Crystal; Symmetry; Functional; Magnetization M [μB per atom]
SbAs (antimony arsenide); R3m; r2SCAN+rVV10; 0.00